Within r2SCAN on r2SCAN+rVV10 geometries, one HF molecule in amorphous SiCN:H with a hydrogen content of 39 at.% (simulation cell Si36N22C28H54) (at one cell's lowest site, centred 1.76 Å from the nearest atom of the undisturbed glass, closest contact H to N 1.41 Å) (remark: not checked against measurements; the glass is a bond-switching model; for the intact gas, which may also react with the glass) is found to have a solution energy (relative to the free gas, negative if bound) of -0.63 eV.
One H2 molecule in amorphous SiOCN (hydrogen content 11 at.%, cell composition Si40O40N18C10H14) (at one cell's lowest site, centred 2.95 Å from the nearest atom of the undisturbed glass, closest contact H to H 2.84 Å) was studied in r2SCAN+rVV10 (remark: not checked against measurements; the glass is a bond-switching model), where its solution energy (relative to the free gas, negative if bound) equals -0.14 eV and its zero-point correction to the dissolution energy equals 0.05 eV.
A substitutional Nb impurity at the Al site in scandium trialuminide (Al3Sc) in #221 (rich limits set by the pure elements or spontaneous vacancies, ignoring other compounds) was studied in PBEsol on r2SCAN geometries (remark: not checked against measurements), where its E_sol(Nb), Al-rich, μ_Nb = E_bulk(Nb) equals 1.05 eV and its E_sol(Nb), Sc-rich, μ_Nb = E_bulk(Nb) equals 0.42 eV.
Within DFT (r2SCAN), an additional silver atom in the amorphous WN matrix (relaxed from the largest voids, mean over sites) (remark: not checked against measurements; a learned potential made the glass; the glass settled further at some sites) is found to have a solution energy with bulk silver as the reference state of 1.87 eV.
The bound vacancy–nitrogen pair in niobium metal (Nb) in #229 (N next to 6 Nb, including the vacancy's formation, N taken from NH3 with release of H2) was studied in PBEsol on rescaled r2SCAN geometries (remark: not checked against measurements), where its solution energy E_sol excluding zero-point energy equals 1.07 eV and its ΔE_sol (with r2SCAN ZPE correction) equals 0.66 eV.
a single Mo atom inserted into the a-Si:H network at 10 at.% H (charge 0, mean over cells' lowest sites) was studied in PBEsol on r2SCAN geometries (remark: not checked against measurements; a learned potential made the glass; the glass settled further in some cells; this method may prefer other sites), where its solution energy with bulk molybdenum as the reference state equals 0.39 eV and its insertion energy relative to an isolated Mo atom equals -6.73 eV.
interstitial Sn in a-SiN:H with 20 at.% H (charge +1, Fermi level at mid-gap, mean over cells' lowest sites) was studied in DFT (r2SCAN) (remark: not checked against measurements; the glass is a bond-switching model; the guest binds to a flaw of the glass in some cells), where its solution energy with bulk tin as the reference state equals 2.40 eV and its insertion energy relative to an isolated Sn atom equals -0.73 eV.
an additional sodium atom in the amorphous Ta36Si14N50 matrix (relaxed from the largest voids, mean over sites) was studied in RPBE on r2SCAN geometries (remark: not checked against measurements; a learned potential made the glass; the glass settled further at some sites), where its solution energy with bulk sodium as the reference state equals 0.14 eV.
an extra In atom in amorphous Si2N2O (charge +3, Fermi level at mid-gap, mean over cells' lowest sites) was studied in r2SCAN+rVV10 on r2SCAN geometries (remark: not checked against measurements; a learned potential made the glass; the guest binds to a flaw of the glass in some cells), where its solution energy with bulk indium as the reference state equals 5.15 eV and its insertion energy relative to an isolated In atom equals 2.50 eV.
A substitutional Pd impurity at the Si site in nickel monosilicide (NiSi) in #62 was studied in RPBE on r2SCAN geometries (remark: not checked against measurements; may not be converged with the cell's size), where its dissolution energy of Pd with elemental bulk Pd and Si as reference states equals 1.02 eV.
One H2O molecule in amorphous SiOₓ with x = 1.5 (modelled as Si44O66) (at one cell's lowest site, centred 2.78 Å from the nearest atom of the undisturbed glass, closest contact H to O 2.02 Å) was studied in r2SCAN on r2SCAN+rVV10 geometries (remark: not checked against measurements; the glass is a bond-switching model), where its solution energy (relative to the free gas, negative if bound) equals -0.44 eV.
Interstitial H in IrO2 in P42/mnm (most stable site, H next to 1 O, H taken from H2 gas) was studied in DFT (r2SCAN) (remark: not checked against measurements), where its solution energy E_sol excluding zero-point energy equals 0.03 eV and its dissolution energy including zero-point vibrational energy equals 0.22 eV.
A substitutional Cu impurity at the Ti site in AlTi2C in #194 was studied in PBEsol on r2SCAN geometries (remark: not checked against measurements), where its dissolution energy of Cu with elemental bulk Cu and Ti as reference states equals 3.29 eV.
Within PBEsol on r2SCAN geometries, an additional iridium atom in the amorphous SiO2 matrix (charge +1, Fermi level at mid-gap, mean over cells' lowest sites) (remark: not checked against measurements; a learned potential made the glass; this method may prefer other sites) is found to have a solution energy with bulk iridium as the reference state of 5.83 eV and an insertion energy relative to an isolated Ir atom of -2.54 eV.
Within PBE0-D3(BJ) on r2SCAN+rVV10 geometries, one Ne atom in amorphous SiBCN (hydrogen content 8 at.%, cell composition Si28B24N54C8H10) (at one cell's lowest site, centred 2.57 Å from the nearest atom of the undisturbed glass, closest contact Ne to H 2.58 Å) (remark: not checked against measurements; the glass is a bond-switching model) is found to have a solution energy (relative to the free gas, negative if bound) of -0.08 eV.
Al on Ti's site in Ti2N in P42/mnm was studied in DFT (r2SCAN) (remark: not checked against measurements), where its dissolution energy of Al with elemental bulk Al and Ti as reference states equals 1.95 eV.
One Ne atom in amorphous SiO2 with one OH group per six Si atoms (Si36O75H6 model) (at one cell's lowest site, centred 3.03 Å from the nearest atom of the undisturbed glass, closest contact Ne to O 3.04 Å) was studied in PBE0-D3(BJ) on r2SCAN+rVV10 geometries (remark: not checked against measurements; the glass is a bond-switching model), where its solution energy (relative to the free gas, negative if bound) equals -0.09 eV.
A substitutional Mn impurity at the N site in zirconium mononitride (ZrN) in #225 (rich limits set by the pure elements or spontaneous vacancies, ignoring other compounds) was studied in PBEsol on r2SCAN geometries (remark: not checked against measurements), where its E_sol(Mn), Zr-rich, μ_Mn = E_bulk(Mn) equals 4.03 eV and its E_sol(Mn), N-rich, μ_Mn = E_bulk(Mn) equals 7.00 eV.
Within r2SCAN on r2SCAN+rVV10 geometries, one CO2 molecule in porous carbon-doped oxide (SiCOH) with a methyl-to-silicon ratio of 2:3 (Si27C18O45H54 supercell) (at one cell's lowest site, centred 2.83 Å from the nearest atom of the undisturbed glass, closest contact O to H 2.72 Å) (remark: not checked against measurements; the glass is a bond-switching model) is found to have a solution energy (relative to the free gas, negative if bound) of -0.17 eV.
an extra Bi atom in organosilicate glass (SiCOH) with CH2 as a quarter of its bridges (charge 0, mean over cells' lowest sites) was studied in PBEsol on r2SCAN geometries (remark: not checked against measurements; the glass is a bond-switching model), where its solution energy with bulk bismuth as the reference state equals 2.70 eV and its insertion energy relative to an isolated Bi atom equals -0.20 eV.
an extra Bi atom in amorphous WN (relaxed from the largest voids, mean over sites) was studied in RPBE on r2SCAN geometries (remark: not checked against measurements; a learned potential made the glass; the glass settled further at some sites), where its solution energy with bulk bismuth as the reference state equals 2.24 eV.
Within r2SCAN+rVV10 on r2SCAN geometries, an extra Cu atom in amorphous HfO2 (charge -1, Fermi level at mid-gap, mean over cells' lowest sites) (remark: not checked against measurements; a learned potential made the glass; charge or spin leaves the guest in some cells; the glass settled further in some cells) is found to have a solution energy with bulk copper as the reference state of 3.13 eV and an insertion energy relative to an isolated Cu atom of -1.01 eV.
an added Rb atom in a-SiCN:H (H content 39 at.%) (charge +1, Fermi level at mid-gap, mean over cells' lowest sites) was studied in DFT (r2SCAN) (remark: not checked against measurements; the glass is a bond-switching model; the glass settled further in some cells), where its solution energy with bulk rubidium as the reference state equals -0.76 eV and its insertion energy relative to an isolated Rb atom equals -1.50 eV.
Within DFT (r2SCAN), an added K atom in a-SiCN:H (H content 21 at.%) (charge +1, Fermi level at mid-gap, mean over cells' lowest sites) (remark: not checked against measurements; the glass is a bond-switching model; the guest binds to a flaw of the glass in some cells; the glass settled further in some cells) is found to have a solution energy with bulk potassium as the reference state of -1.09 eV and an insertion energy relative to an isolated K atom of -1.94 eV.